{"formula": "a-HfO2 (6.7 OH/nm²)", "case": "reaction O-H* + SiMe3(NMe2) → O-SiMe3* + HNMe2 (SiMe3(NMe2) = (dimethylamino)trimethylsilane), A = 1.19 nm² per cell", "xc": "r2SCAN+rVV10", "remark": "this method missed its lab check on barriers; one patch of a glass that a learned potential made", "activation barrier relative to the adsorbed state [eV]": 0.76, "ΔE‡ relative to the separated reactants [eV]": -0.41}